First-principles data

interstitial H near the interface of nitrided SiO2 on 4H-SiC(11-20), 3.8 Å into the amorphous SiO2 from interface 2, bonded to 1 N at charge +1, bonded to 1 Si at charge -1
functional: TASK
remark: one site in one model; one charge is only metastable; its depth differs with its charge; the same calculation in HSE06 missed its lab check
E_t − E_v (+1/0), 4H-SiC: 3.61 eV